When a neutral N interstitial (N_i) in Cr2NbMoN4 (space group P3m1) (32-atom simulation cell) is calculated with r2SCAN (remark: doubtful), the spin polarisation near the Fermi level is 11.02 % and the largest spin moment on one atom is 2.407 μB. We ran r2SCAN on Co2Cu4AgAl (space group Pmm2) and found that its mean distance from Ag to its 12 nearest neighbours is 2.690 Å. When Ti2Se3 (space group R-3c) is calculated with SCAN+rVV10 (remark: doubtful: it includes the strain energy of another functional's geometry), the formation energy is -1.3 eV/atom. We ran r2SCAN on a (11-20)-oriented Mg4Pd2GaAl surface (space group P-6m2) (10.9 Å slab) and found that its surface energy is 1.2 J/m2. We ran r²SCAN+D3(BJ) on substitutional Ba on the Zr site (Ba_Zr) in ZrO2 (zirconium(IV) oxide) (space group Pca21) (on 1 of 16 sublattice sites) and found that its theoretical widest gap near the Fermi level is 3.816 eV and its theoretical gap between filled and empty levels is 3.816 eV. Experimentally, undoped ZrO2 (monoclinic, P21/c) has a band gap of 5.83 eV (direct). We ran BEEF-vdW on a (100)-oriented BaMnN3 surface (space group Cmcm) (8.3 Å slab) and found that its work function is 4.0 eV. We ran DD-PBE0 on substitutional Ru on the Fe site (Ru_Fe) in CuFeI4 (space group C2) (on 1 of 6 sublattice sites) (remark: doubtful: a missing or small moment may come from starting with too little spin, or none) and found that its net spin moment of the cell is 4 μB. When a neutral Mo-on-Hf antisite (Mo_Hf) in HfMoO4 (space group I41/amd) (pure-element reservoirs, 24-atom supercell) is calculated with r²SCAN+rVV10, the formation energy is 5.2 eV. We ran mBEEF on TiMo3S6Se2 (space group Pmm2) and found that its density of states within about 0.4 eV of the Fermi level is 0.332 states/eV per atom. We ran PBEsol on Sc6GeS5 (space group C2/m) and found that its lowest optical phonon at the zone centre (negative if imaginary) is 128.5 cm⁻¹. When Sr2Pd2In3 (space group C2/m) is calculated with r2SCAN, the density of states within about 0.4 eV of the Fermi level is 0.486 states/eV per atom. We ran PBEsol on a (110)-oriented rutile molybdenum(IV) oxide surface (9.8 Å slab) (remark: doubtful) and found that its work function is 4.1 eV. In experiments on MoO2 (P21/c), the work function is 5.9 eV (photoemission spectroscopy).